First-principles data

* intermetallic La$_2$Rh$_3$Zn(10$\bar{1}$0) surface (P6$_3$/mmc), 14.5 Å thick film: r²SCAN work function Φ 2.84 eV
* intermetallic Ag$_3$CuIn$_3$(10$\bar{1}$1) surface (P6$_3$/mmc), 7.6 Å thick film: optPBE-vdW work function Φ 4.24 eV
* Ti2In2N (R-3m), (11-20) surface, 9.4 Å film: r²SCAN work function Φ 3.69 eV
* intermetallic CoV, (110) slab, thickness ≈ 10 Å, Ru substituted for the outermost Co: r²SCAN (remark: doubtful) work function Φ 4.99 eV
* magnesium aluminum boride MgAl$_2$B$_6$, (10$\bar{1}$0) slab, t$_{film}$ ≈ 14 Å, surface ∥ parent {11-20}_hex, Ga replacing the outermost Al: r²SCAN work function Φ 4.83 eV
* intermetallic Pt$_3$In(100) surface (I4/mmm), 4.1 Å thick film: HSE06 work function Φ 4.97 eV
* intermetallic MgTiZn$_2$, (110) slab, thickness t ≈ 9 Å: LDA work function Φ 4.58 eV
* iron tetraboride (FeB$_4$) (P6$_3$/mmc), (10$\bar{1}$0) slab, 4.9 Å thick film: HSE06 work function Φ 4.35 eV
* intermetallic La$_2$Au(001) surface (Pnma), 18.8 Å thick film: PBEsol work function Φ 2.65 eV
* intermetallic Rh$_4$Cu(110) surface (I4/m), 8.4 Å thick film: rev-vdW-DF2 work function Φ 5.06 eV
* intermetallic Ni$_6$Cu$_5$Al(001) surface (Immm), 5.3 Å thick film: PBEsol work function Φ 4.98 eV
* copper indium antimonide CuIn$_2$Sb$_2$ (P2$_1$/c), (001) slab, 8.4 Å thick film: HISS+SOC work function Φ 4.23 eV